First-principles data

According to PET-OMAD-S (machine-learned potential), AuAgSn4 (space group P2/m) (remark: without LO-TO splitting) has a highest-frequency Γ mode without LO–TO splitting of 141 1/cm.

According to DFT-HSE06, HgNa$_4$P$_2$ (space group R$\bar{3}$m, No. 166) has a calculated VBM–CBM gap of 1.57 eV.

According to PET-OMAD-S (machine-learned potential), Al$_2$CuTi (space group P4/mmm, No. 123) has a Hill-averaged shear modulus G$_H$ of 65.23 GPa, a Young's modulus (Voigt–Reuss–Hill average) of 164.4 GPa, a C$_{11}$ of 180.3 GPa, a C$_{12}$ of 77.32 GPa, a C$_{13}$ of 85.31 GPa and a C$_{33}$ of 170.9 GPa.

According to DFT-PBEsol, KSe$_2$Sm (space group R$\bar{3}$m, No. 166) (P = 0.5 GPa) has a change in cell volume of -1.443 %.